DFT results

## Sr3Ru2S7 (I4/mmm)
r²SCAN results
density: 4.418 g/cm³
average nearest-neighbor distance ⟨dNN⟩: 2.550 Å
unit-cell edge length a: 4.481 Å
unit-cell parameter c: 25.80 Å
S-site bond distance averaged over the first neighbor shell: 2.414 Å

## trigonal MgDy2S3 (P-3m1)
PBEsol results
density: 6.247 g/cm³
average nearest-neighbor distance ⟨dNN⟩: 2.663 Å
unit-cell edge length a: 3.797 Å
unit-cell parameter c: 9.484 Å
average distance from the Dy site to its 6 nearest neighbors: 2.746 Å

## PtFePdNi (P2/m)
PBEsol results
density: 13.14 g/cm³
average nearest-neighbor distance ⟨dNN⟩: 2.607 Å
unit-cell edge length a: 4.506 Å
unit cell dimension b: 2.684 Å
unit-cell parameter c: 4.643 Å
β (conventional cell): 110.5 deg

## ZnScBi (P4/nmm)
r²SCAN results
density: 7.484 g/cm³
average nearest-neighbor distance ⟨dNN⟩: 2.854 Å
unit-cell edge length a: 4.607 Å
unit-cell parameter c: 6.676 Å
average distance from the Zn site to its 9 nearest neighbors: 3.074 Å

## hexagonal Hf4MoN3 (P6_3/mmc)
r²SCAN results
density: 13.13 g/cm³
average nearest-neighbor distance ⟨dNN⟩: 2.329 Å
unit-cell edge length a: 3.176 Å
unit-cell parameter c: 24.68 Å
Hf-site bond distance averaged over the first neighbor shell: 2.262 Å

## NaAlSTe (I212121)
PBEsol results
density: 3.260 g/cm³
average nearest-neighbor distance ⟨dNN⟩: 2.493 Å
unit-cell edge length a: 6.475 Å
unit cell dimension b: 6.900 Å
unit-cell parameter c: 9.561 Å
average distance from the Na site to its 4 nearest neighbors: 2.968 Å

## InSbSe2 (C2/c)
r²SCAN results
density: 5.926 g/cm³
average nearest-neighbor distance ⟨dNN⟩: 2.712 Å
unit-cell edge length a: 17.59 Å
unit cell dimension b: 3.819 Å
unit-cell parameter c: 6.804 Å
β (conventional cell): 104.7 deg

## orthorhombic CaRhSe3 (Cmcm)
r²SCAN results
density: 6.009 g/cm³
average nearest-neighbor distance ⟨dNN⟩: 2.606 Å
unit-cell edge length a: 3.777 Å
unit cell dimension b: 11.67 Å
unit-cell parameter c: 9.528 Å
average distance from the Se site to its 2 nearest neighbors: 2.511 Å

## Zn2AuGaSe4 (Amm2)
r²SCAN results
density: 6.152 g/cm³
average nearest-neighbor distance ⟨dNN⟩: 2.431 Å
unit-cell edge length a: 4.093 Å
unit cell dimension b: 8.154 Å
unit-cell parameter c: 11.54 Å
average distance from the Au site to its 4 nearest neighbors: 2.544 Å

## monoclinic C2H9N4Te4P (Cc), pressurized to 2.5 GPa
r2SCAN+D3(BJ) results
density: 3.649 g/cm³
average nearest-neighbor distance ⟨dNN⟩: 1.350 Å
smallest first-neighbour distance of phosphorus: 1.417 Å
maximum first-shell bond length around phosphorus: 1.417 Å
(V − V0)/V0: -13.41 %

## tetragonal Hg4AgAl3 (P4/mmm)
r²SCAN results
density: 10.36 g/cm³
average nearest-neighbor distance ⟨dNN⟩: 3.011 Å
unit-cell edge length a: 3.074 Å
unit-cell parameter c: 16.82 Å
average distance from the Hg site to its 12 nearest neighbors: 3.040 Å

## monoclinic BaRuO3 (P2_1/m)
HSE06 results
density: 6.921 g/cm³
average nearest-neighbor distance ⟨dNN⟩: 2.062 Å
unit-cell edge length a: 6.440 Å
unit cell dimension b: 3.233 Å
unit-cell parameter c: 6.845 Å
β (conventional cell): 105.4 deg

## monoclinic NaAl2S3I (Cm)
HSE06 results
density: 2.656 g/cm³
average nearest-neighbor distance ⟨dNN⟩: 2.362 Å
unit-cell edge length a: 12.56 Å
unit cell dimension b: 3.749 Å
unit-cell parameter c: 8.012 Å
β (conventional cell): 95.99 deg

## orthorhombic TaCoIrNi (Pmmm)
PBEsol results
density: 15.88 g/cm³
average nearest-neighbor distance ⟨dNN⟩: 2.605 Å
unit-cell edge length a: 3.670 Å
unit cell dimension b: 3.698 Å
unit-cell parameter c: 3.780 Å
average distance from the Co site to its 12 nearest neighbors: 2.628 Å

## hexagonal Mn4AgC2As (P-6m2)
r²SCAN results
density: 7.459 g/cm³
average nearest-neighbor distance ⟨dNN⟩: 2.171 Å
unit-cell edge length a: 2.977 Å
unit-cell parameter c: 12.38 Å
average distance from the Ag site to its 12 nearest neighbors: 2.909 Å

## orthorhombic FePt2B (Pnma)
PBEsol results
density: 15.67 g/cm³
average nearest-neighbor distance ⟨dNN⟩: 2.123 Å
unit-cell edge length a: 5.391 Å
unit cell dimension b: 7.375 Å
unit-cell parameter c: 4.870 Å
average distance from the Pt site to its 2 nearest neighbors: 2.175 Å